crystal	space group	system	functional	remark	result
antipolar Pbca-HfO2 with 6.25% of the host cations replaced by calcium and 3.12% of the oxygen sites left vacant to compensate	-	no applied stress, one SQS realization with cell contents Hf30Ca2O62	DFT-LDA	not checked against measurements	energy relative to the polar Pca21 phase -18.9 meV per formula unit
atomic F adsorbed on GaN(10-10), with one NH2 on each top Ga and one H on each top N	-	coverage 1.01 per nm², reacted: on 1 Ga, H2N came loose from the slab, and in the surface 1 Ga-N bond opened	HSE06-D3//r2SCAN+rVV10	not checked against measurements; other products may be lower	reactive adsorption energy from the gas (negative if exothermic) -2.31 eV
non-crystalline InGaZnO4	-	Zn atom (bonded to 4 O; 3.39 Å from the defect) at an O vacancy holding one H (charge +1; as H on metal; the missing O was bonded to 1 In, 1 Ga and 2 Zn; nearest metals Ga at 2.0 Å, Zn at 2.2 Å, Zn at 2.4 Å, In at 3.0 Å and Ga at 3.1 Å)	r2SCAN meta-GGA	such values missed their lab check; a learned potential made the glass; the sign means little, as η is near 1	quadrupole coupling C_Q of ⁶⁷Zn 27.6 MHz; field-gradient asymmetry η 0.92
β-Ga2O3(010) slab with a fluorinated surface holding 11.6 F per nm²	-	ligand transfer F* + SiHCl(CH3)2 → Cl* + SiHF(CH3)2, which hands Cl to a top Ga atom (originally bonded to 3 F and 2 O), cell area 1.37 nm²	ωB97M-V//r2SCAN+rVV10	not checked against measurements; includes a rearrangement after desorption; the ligand ends on another atom; the surface is metastable, as it has a lower form	desorption energy of the gaseous product -0.12 eV
Ge(100)-(2×1), with one OH and one H on each dimer, and every OH on the same side of the row	-	band of the O-H stretch of OH bonded to Ge (one mode per cell) at the reacting site after the step O-H* + Hf(NEtMe)4 → O-Hf(NEtMe)3* + HNEtMe, 1.3 nm² cell	DFT (PBEsol)	the product may have lower forms	harmonic wavenumber 3600 cm-1
Pt(111) with 0.9×10¹⁴ F/cm² on its terrace	-	etch step *PtF5 + *F → PtF6(g) (the Pt is an adatom, and takes F from the terrace), cell area 1.07 nm²	r2SCAN+rVV10	not checked against measurements; its electronic state is in doubt; other bonds change too; the open-shell product is less sure	reaction energy (to the separated products) 4.03 eV; desorption energy of the gaseous product 3.93 eV; desorption energy of the gaseous product (from its lowest adsorbed form found) 3.84 eV
CuInP2S6 monolayer (CuInP2S6-type)	-	εxx = εyy = -1%, relaxed from a polar configuration, dipole along +z	DFT-LDA	not checked against measurements	lattice constant 5.926 Å; thickness between its outer atomic planes 3.34 Å; out-of-plane 2D polarization (positive upward) 3.500 pC/m; electrostatic potential step (vacuum above minus below) 0.396 V; mean in-plane 2D stress (positive if tensile) -1.10 N/m
N2(ads) on Mo(111)	-	-	detailed balance with unit sticking on r2SCAN+rVV10//rev-vdW-DF2	the same calculation in rev-vdW-DF2 missed its lab check on binding energies	log10 of the desorption rate constant in s⁻¹ (200 °C) 0.1; log10 of the desorption rate constant in s⁻¹ (300 °C) 2.9; log10 of the desorption rate constant in s⁻¹ (400 °C) 4.9
F on O's site in amorphous Ga-Zn oxide (Ga:Zn = 1:1)	-	at an O site originally bonded to Ga at 1.91 Å, Zn at 1.98 Å, Zn at 2.00 Å, Zn at 2.02 Å	r2SCAN meta-GGA	a learned potential made the glass; not checked against measurements; one site in one model; in a larger cell the conduction band may take its electrons	transition level below conduction band (+1/-1) -0.91 eV
gas-phase reaction Nb(NtBu)(NMe2)3 → Nb(NtBu)(NMe2)2 + NMe2	-	-	PBE0-D3(BJ)	-	Nb-N distance to the leaving ligand in the reactant 2.001 Å; total Wiberg-Mayer bond order to the leaving ligand 0.90; relaxed force constant of the bond that breaks 301 N/m; Bader charge on the leaving ligand in the reactant -0.53 e; electronic dissociation energy to unrelaxed fragments 373 kJ/mol
amorphous Al2O3 with 7.2 OH/nm²	-	reaction O-H* + Ru(chd)(CO)3 → O-Ru(CO)3(chd·H)* (Ru(chd)(CO)3 = tricarbonyl(1,3-cyclohexadiene)ruthenium), supercell area of 1.11 nm²	HSE06-D3(BJ)//r2SCAN+rVV10	r2SCAN+rVV10 missed its lab check on barriers; a lower path may exist; one patch of a glass that a learned potential made; the slab has a lower form	activation barrier (from the adsorbed state) 2.04 eV; transition-state energy (relative to the separated reactants) 1.05 eV
glassy Al3O3N	-	one Ar atom, most stable site in a single supercell, center 2.14 Å from the nearest unperturbed host atom, shortest guest–host distance d(Ar–O) = 2.50 Å, static	r2SCAN+rVV10	a learned potential made the glass	harmonic wavenumber of the guest with the glass held still (highest mode) 310 cm-1; harmonic wavenumber of the guest with the glass held still (2nd highest mode) 160 cm-1; harmonic wavenumber of the guest with the glass held still (3rd highest mode) 90 cm-1
F/diamond(100), coverage 15.8 F nm⁻², adsorbed on the clean 2×1 reconstruction with symmetric dimers	-	cell area 1.01 nm²	r2SCAN+rVV10	r2SCAN+rVV10's magnetism here may be an artefact	mean Bader charge (added F bonded to 1 C) -0.65 e; mean F-C bond length (added F bonded to 1 C) 1.347 Å
gaseous MnCp(CO)2(thf)	-	thf: tetrahydrofuran	PBE0-D3(BJ)	-	shortest Mn-C distance (centre to ligand) 1.763 Å; longest Mn-C distance (centre to ligand) 2.163 Å; Mn-O distance (centre to ligand) 2.079 Å; intrinsic atomic orbital charge on the central Mn 0.63 e; Bader charge on the central Mn 0.99 e
amorphous Si3N4 with 4.3 NH2 and 4.3 NH per nm²	-	reaction Mo(CO)6 → Mo(CO)5* + CO at a full inhibitor layer of butyltrihydroxysilane (bound by Si(nBu)(OH)3 + NH2* → SiC4H11O3* + NH3; 3.4 per nm²), 1.16 nm² cell, gas at 10 Pa	transition-state theory on optB88-vdW//r2SCAN+rVV10	not checked against measurements; from a constrained structure, not a true saddle; its edge-sharing tetrahedra may be unusually reactive; one patch of a glass that a learned potential made; the slab has a lower form; with estimated vibrations	log10 of the rate constant of the reaction from the adsorbed state in s⁻¹ (250 °C) -29.5
O-precovered Ru(0001) (9.8 O per nm²) with adsorbed CH3C(C)CH	-	A = 1.02 nm²	optB88-vdW//rev-vdW-DF2	the same calculation in rev-vdW-DF2 missed its lab check on clean surfaces	formation energy (against CH4(g) and H2(g)) 3.97 eV; change in adsorption energy from the clean surface (positive if weaker) 0.96 eV
orthorhombic PtSi	Pnma	vacancies created by randomly removing Pt atoms, 12% of Pt sites, equivalent to 6.0 per 100 total lattice sites	DFT (PBEsol)	the perfect host distorts too; part may come from the host's own distortion	root-mean-square displacement of the atoms from their lattice sites 0.17 Å; largest principal strain against the perfect crystal at equal volume (in any cell, uncertain by up to 2 points) 2.6 %
hydrogen-passivated silicon (110) surface	-	reaction Cl(g) + H* → HCl(g) (abstraction by a radical) at a surface Si atom, surface supercell of 1.25 nm²	HSE06-D3(BJ)//r2SCAN+rVV10 with a CCSD(T) cluster correction	r2SCAN+rVV10 missed its lab check on barriers; no saddle was found	overall barrier (largest rise from any state to a later one, desorption included) 0.16 eV
the third transition state in the aqueous cleavage of the Si-N bond of Si(NHSiH3)3-NH2 (a cluster model of silicon nitride) by OH⁻ with N(CH3)4⁺	-	3 further explicit waters, etchant at 1 mol/L, its parts already together, associative path; at this point: Si-N breaks	B3LYP-D4/C-PCM	-	Si-N distance (bond to the leaving group) 2.435 Å; magnitude of the imaginary frequency 101 cm-1
Si–O bond cleavage in Si(OSiH3)F2-OSiH3 (a cluster model of SiO2) by NH3 in aqueous solution	-	extra explicit waters: 3, etchant: 1 M, mechanism: associative	ωB97M-V/C-PCM//B3LYP-D4	this method missed its lab check	Gibbs energy of the reactant complex relative to the separated reactants (25 °C) 35.5 kJ/mol; Gibbs energy of the first transition state relative to the separated reactants (Si-N forms, 25 °C) 56.3 kJ/mol; Gibbs energy of the first intermediate relative to the separated reactants (adduct, 25 °C) 19.4 kJ/mol; Gibbs energy of the second transition state relative to the separated reactants (Si-O forms, 25 °C) 42.3 kJ/mol; Gibbs energy of the second intermediate relative to the separated reactants (adduct, 25 °C) 25.6 kJ/mol; Gibbs energy of the third transition state relative to the separated reactants (3 H transfers, 25 °C) 57.7 kJ/mol
α-cristobalite SiO2(101) surface with 4.9 single silanol groups per nm²	-	O atom (in C2H7O2Si; bonded to O and Si) of the adsorbed product of the step O-SiMe2(NMe2)* + H2O2 → O-SiMe2(OOH)* + HNMe2 (earlier: SiMe2(NMe2)2 binds at O-H and loses NMe2 as HNMe2), areal coverage of 0.61 per square nanometer	r2SCAN ΔSCF on r2SCAN+rVV10 geometries	not checked against measurements; the product may have lower forms	initial-state part of the O 1s shift (relative to O bonded to H and O in gaseous H2O2) -0.19 eV
gaseous Zn(CH2Ph)	-	name: (benzyl)zinc	ωB97M-V//ωB97X-D3(BJ)	not checked against measurements	adiabatic electron affinity 1.31 eV
amorphous phase of In-Ga-Zn-O with 3:1:1 cation stoichiometry	-	O atom (bonded to 4 In; 2.86 Å from the defect) at an O vacancy holding one H (charge +1; as H on metal; the missing O was bonded to 3 In and 1 Ga; nearest metals Ga at 1.7 Å, In at 2.3 Å, In at 2.6 Å, In at 2.7 Å and In at 3.3 Å)	r2SCAN meta-GGA	not checked against measurements; a learned potential made the glass; without the cell's charged background, about 0.2 eV higher per unit of positive charge; with the core hole its sign may differ	initial-state O 1s binding-energy shift (relative to its element's mean in the defect-free film) -0.18 eV; initial-state O 1s binding-energy shift (relative to the same atom without the defect) -0.15 eV
N(CH3)2* + N2H4* -> HN(CH3)2* + NH2NH* on Hf/N-terminated HfN (100)	-	-	rev-vdW-DF2	this method missed its lab check; the program warned about an electronic state; a lower minimum lies just before the saddle; the top lies below the separated reactants or products	activation barrier from the separately adsorbed reactants -0.31 eV
gas-phase insertion reaction of SiCl2 with InF3 giving In(SiCl2F)F2	-	-	PBE0-D3(BJ)//ωB97X-D3(BJ)	-	reaction enthalpy at 298 K -289.4 kJ/mol
dipolar dissociation (DD) channel e⁻ + MoF4(NH2) → F⁻ + [MoF3(NH2)]⁺ + e⁻ (gas phase)	-	-	r2SCAN-D4//ωB97X-D3(BJ)	not checked against measurements	thermochemical threshold energy at 0 K 9.51 eV
periodic stack of TiO2 and ZrO2 (110) layers sharing one rutile lattice	-	1 and 1 cation planes in turn, stress-free, space group Pc, the ideal rutile cell's axes a ≤ b	r2SCAN+rVV10	not checked against measurements; undoped rutile TiO2 comes out much too soft	mean polar displacement of Ti along a 0.135 Å; mean polar displacement of Ti along b 0.135 Å; mean polar displacement of Ti along c 0.067 Å
the gas-phase dissociative ionization e⁻ + InMe(iPr) → In(iPr)⁺ + CH3 + 2 e⁻	-	-	ωB97M-V//ωB97X-D3(BJ)	not checked against measurements	thermochemical threshold energy at 0 K 7.82 eV
the second transition state in the aqueous cleavage of the Ti-N bond of Ti(OH)3-NHTi(OH)3 (a cluster model of the oxidised surface of a nitride of Ti) by H3PO4	-	3 further explicit waters, etchant at 1 mol/L, a path on which the metal first binds the new group; at this point: Ti-N breaks	B3LYP-D4/C-PCM	-	Ti-N distance (bond to the leaving group) 3.136 Å; magnitude of the imaginary frequency 79 cm-1
bare Cu(111)	-	ordered monolayer of the thiol C18H38S (R-SH → RS* + ½ H2, R = octadecyl), 4.55 molecules per nm², 1 per cell	rev-vdW-DF2	this kind of calculation missed its lab check; without the metal adatoms that real thiolates bind; such changes were mostly too negative	change in work function on coating -1.09 eV
polar Pca2₁ phase of HfO2 with 9.38 cat.% Ce	-	fully relaxed, one Hf29Ce3O64 SQS, lowest unconstrained polarization switching pathway found for 32 f.u.	r2SCAN+rVV10	not checked against measurements	switching barrier 57.2 meV per formula unit
pyrrole adsorbed on bare anatase TiO2(101)	-	not dissociated, surface concentration 0.86E14 cm-2	rev-vdW-DF2//r2SCAN+rVV10	-	adsorption energy (negative if bound) -0.72 eV